Simulation summary

We ran r2SCAN ΔSCF on r2SCAN+rVV10 geometries on a surface Y atom (bonded to 5 O, and to F and O of the adsorbate; 1.6 Å below the adsorbate-free surface's top heavy atom) beside the adsorbed product of the step OH* + CF3COOH → O2CCF3* + H2O on Y2O3(111) (bixbyite, hydroxylated, bridging OH: 3.1 nm⁻²) (coverage 0.52 per nm²) (remark: its lab check passed, but had no case like this; its calibration, in a metal, may not carry over; the product may have lower forms; less sure for a transition metal in a compound) and found that its Y 3d5/2 binding energy (referenced to the vacuum level of the adsorbate-free surface, calibrated to one measured line) is 160.19 eV.